Calculations on the reaction Co(CH2CHCH2)(CO)3* → Co(CH2CHCH2)(CO)2* + CO* on Si-terminated CoSi2(111) precovered with 6.1 I per nm² (1.49 nm² cell) with rev-vdW-DF2 (remark: this method missed its lab check on clean surfaces' barriers; the barrier may be far too high, as the path may not begin at the reactant's lowest pose; the layer rearranges into a higher form than its reference, and a lower one may exist; the search may have missed a lower arrangement of the layer; no saddle was found on the path; it binds differently on the clean surface) yield a ΔE_max of the proposed path (covered − clean surface, gas-phase reference) of 0.72 eV.

Calculations on the reaction H₂* → 2 H* on Ru(101̄5) precovered with 1.8 dmbd per nm² (1.69 nm² cell, dmbd: 2,3-dimethylbutadiene) with rev-vdW-DF2 (remark: this method missed its lab check on clean surfaces' barriers; no saddle was found on the path; the clean surface's cell may differ in width) yield a ΔE_max of the proposed path (covered − clean surface, gas-phase reference) of -0.04 eV.